Calculated properties

Bi$_2$Ca$_2$Sr$_3$O$_2$ (P$\bar{4}$m2) by r²SCAN0 (remark: doubtful: the cell and its end members may not have kept one structure) => ΔE$_{mix}$ vs. P4/mmm Sr$_5$Bi$_2$O$_2$ and P4/mmm Ca$_5$Bi$_2$O$_2$ 33.14 meV atom⁻¹